First-principles data

Q: What does r²SCAN+rVV10 give for potassium triiodomercurate in Pna2₁, no. 33?
A: The phonon cutoff frequency is 154 cm-1, the zone-center wavenumber νLO of the highest longitudinal mode is 154 cm-1, the average phonon frequency is 71 cm-1, the first-moment Debye temperature is 137 K, the width of the largest phonon bandgap is 17 cm-1 and the vibrational energy at 0 K is 13.2 meV/atom.

Q: What does DFT (r2SCAN) give for Sr₃AgPtO₆ in R3̄c, no. 167 (remark: may be too low, without LO-TO splitting)?
A: The phonon cutoff frequency is 596 cm-1.

Q: What does DFT (r2SCAN) give for Sr₂LaRuO₆ in P2₁/c, no. 14?
A: The phonon cutoff frequency is 714 cm-1, the average phonon frequency is 286 cm-1, the first-moment Debye temperature is 549 K, the width of the largest phonon bandgap is 117 cm-1, the vibrational energy at 0 K is 53.2 meV/atom and the isochoric specific heat capacity (298 K) is 0.405 J/g·K.

Task: estimate the DFT (r2SCAN) result for α-Ga₄GeO₈.
Answer: phonon cutoff frequency 823 cm-1, average phonon frequency 405 cm-1, first-moment Debye temperature 777 K, width of the largest phonon bandgap 19 cm-1, vibrational energy at 0 K 75.4 meV/atom and isochoric specific heat capacity (298 K) 0.487 J/g·K